DFT results

GGA-PBE gives Ti substituting for Hf in HfPtSi [Pnma] (1 in 8) a substitution energy of 0.32 eV.
PET-OMAD-S (machine-learned potential) predicts that gallium on the cadmium site in tetragonal ordered Cd0.5Zn0.5S [P-4m2] (1 of 8 replaced) has a substitution energy of 0.37 eV.
GGA-PBEsol predicts that nitrogen on the carbon site (site 3 of 6) in trigonal TaSiC2 [P3m1] (1 of 18 replaced) has a substitution energy of -2.05 eV.
GGA-PBE gives lead on the hafnium site in tetragonal HfZrTi2N4 [I4/mmm] (1 of 4 replaced) (remark: doubtful: it includes the strain energy of another functional's geometry) a substitution energy of 8.69 eV.
GGA-PBE gives cadmium on the sodium site in rhombohedral NaLuS2 [R-3m] (1 of 7 replaced) a substitution energy of 2.73 eV.
DFT-LDA gives Pb substituting for In (next to 1 In and 3 Se) in In3GaTe2Se2 [P3m1] (1 in 12) a substitution energy of 1.10 eV.
GGA-PBEsol gives hafnium on the scandium site in half-Heusler ScPtSb [F-43m] (1 of 16 replaced) a substitution energy of 1.42 eV.
MACE-MPA-0 (machine-learned potential) gives V substituting for W in NbWSe2Te2 [P3m1] (1 in 4) (remark: doubtful: it includes the strain energy of another functional's geometry) a substitution energy of -0.31 eV.
PBEsol+D3 predicts that Cd substituting for In (site 2 of 3) in In3Al2AsSb4 [Cm] (1 in 9) (remark: doubtful: it includes the strain energy of another functional's geometry) has a substitution energy of 0.48 eV.
PW91 gives P substituting for C (next to 6 Ta) in TaNbCN [P3m1] (1 in 8) (remark: doubtful: it includes the strain energy of another functional's geometry) a substitution energy of 2.67 eV.
r2SCAN meta-GGA predicts that gallium on the cobalt site in delafossite PtCoO2 (1 of 7 replaced) (remark: doubtful: it includes the strain energy of another functional's geometry) has a substitution energy of -1.24 eV.
PW91 gives aluminum on the germanium site in trigonal ordered Ge0.25Si0.75 [P3m1] (biaxial ε_∥ = -1.5% on (0001), doping level 1/9) (remark: doubtful: it includes the strain energy of another functional's geometry) a substitution energy of 0.52 eV.
GGA-PBE gives arsenic on the sulfur site (next to 3 Cr) in trigonal WCrS2Se2 [P3m1] (biaxial ε_∥ = -2% on (0001), doping level 1/8) (remark: doubtful: it includes the strain energy of another functional's geometry) a substitution energy of 1.54 eV.
revPBE gives germanium on the silicon site in Mn5Si3-type Ti5Si3 (1 of 12 replaced) (remark: doubtful: it includes the strain energy of another functional's geometry) a substitution energy of 0.24 eV.
GGA-PBE predicts that zinc on the indium site (next to 3 As and 1 P) in trigonal In3P2As [P3m1] (1 of 12 replaced) has a substitution energy of 0.47 eV.
r2SCAN meta-GGA predicts that bismuth on the tin site in tetragonal Cu2ZnSnS4 [I-42m] (1 of 4 replaced) has a substitution energy of 1.27 eV.